DFT results

HSE06 gives hexagonal intermetallic Pd₃InSn₂ in #187 (remark: doubtful: it includes the strain energy of another functional's geometry) a formation energy of -0.59 eV per atom.
vdW-DF gives monoclinic Y₂C₃N₆ in #12 (remark: doubtful: it includes the strain energy of another functional's geometry) a formation energy of -0.99 eV per atom.
PBEsol predicts that monoclinic molybdenum nickel arsenide (Mo₂NiAs) in #11 has a formation energy of -0.12 eV per atom.
PET-OMat-S (machine-learned potential) predicts that orthorhombic Zr₃SiN in #63 has a formation energy of -1.23 eV per atom.
HSE06 predicts that monoclinic intermetallic TiPtRu₂ in #11 (remark: doubtful: it includes the strain energy of another functional's geometry) has a formation energy of -0.53 eV per atom.
N12 gives tetragonal strontium lutetium iron oxide (SrLuFe₂O₅) in #123 (remark: doubtful) a formation energy of -2.09 eV per atom.
HSE06 predicts that Na2YScTe4 in P2/m has a formation energy of -1.47 eV per atom.
PET-OMAD-S (machine-learned potential) predicts that cubic intermetallic HfRuRhIn in #215 has a formation energy of -0.65 eV per atom.
PET-OMat-S (machine-learned potential) predicts that monoclinic zirconium hafnium tungsten nitride (Zr₄HfWN₆) in #12 has a formation energy of -1.27 eV per atom.
PBEsol gives orthorhombic GeCPb₆ in #35 a formation energy of 0.46 eV per atom.
r²SCAN gives orthorhombic Hf₃GeO₈ in #65 a formation energy of -3.01 eV per atom.
AM05 predicts that orthorhombic intermetallic V₂Al in #63 has a formation energy of -0.15 eV per atom.
r²SCAN gives triclinic vanadium sulfide (V₉S₈) in #1 a formation energy of -1.05 eV per atom.
HSE06 predicts that rhombohedral V₄C₃O in #166 has a formation energy of -0.88 eV per atom.
WC gives tetragonal intermetallic Mg₅Zr₄ in #139 (remark: doubtful: it includes the strain energy of another functional's geometry) a formation energy of 0.02 eV per atom.
LDA predicts that orthorhombic cesium thallium palladium selenide (CsTlPdSe₂) in #44 (remark: doubtful: it includes the strain energy of another functional's geometry) has a formation energy of -0.58 eV per atom.
PBEsol gives tetragonal Pb₂SnSTe₂ in #139 a formation energy of -0.33 eV per atom.
PBEsol predicts that orthorhombic Ba₂SnOS₃ in #71 has a formation energy of -1.68 eV per atom.
GAM predicts that trigonal ordered Al₀.₇₅Ga₀.₂₅SF in #156 (remark: doubtful: it includes the strain energy of another functional's geometry) has a formation energy of -1.63 eV per atom.
SCAN+rVV10 predicts that tetragonal AgAlSiTe₄ in #82 has a formation energy of -0.23 eV per atom.
PBEsol gives AcMnTeO6 in P-31c a formation energy of -2.05 eV per atom.
rSCAN predicts that Ru2NiAl3 in P4/mmm (remark: doubtful: it includes the strain energy of another functional's geometry) has a formation energy of -0.73 eV per atom.
PBE gives Ba6Mg15Mn8 in Fm-3m a formation energy of 0.16 eV per atom.
r²SCAN gives tetragonal Sc₄Bi₂PSe in #123 a formation energy of -1.20 eV per atom.
LDA gives orthorhombic RuW₃Ni₂Cu₂Al₈ in #69 (remark: doubtful: it includes the strain energy of another functional's geometry) a formation energy of -0.21 eV per atom.
r²SCAN predicts that orthorhombic intermetallic Ni₃Cd in #25 (remark: doubtful) has a formation energy of 0.20 eV per atom.
r²SCAN predicts that triclinic Ga₇N₃Sb₂As₂ in #1 has a formation energy of -0.19 eV per atom.
r2SCAN+rVV10 gives trigonal Hf₄NbSe₅Te₅ in #156 a formation energy of -1.13 eV per atom.
LDA predicts that rhombohedral hafnium copper silver sulfide (Hf₃Cu₂AgS₈) in #166 (remark: doubtful: it includes the strain energy of another functional's geometry) has a formation energy of -1.14 eV per atom.
RPA@PBEsol predicts that tetragonal intermetallic TaMnPt₂ in #139 (remark: doubtful: it includes the strain energy of another functional's geometry) has a formation energy of -0.65 eV per atom.
rVV10 gives tetragonal AgPbSBr in #129 a formation energy of -0.26 eV per atom.
LDA predicts that rhombohedral iridium indium oxide (IrIn₆O₁₂) in #148 (remark: doubtful: it includes the strain energy of another functional's geometry) has a formation energy of -1.71 eV per atom.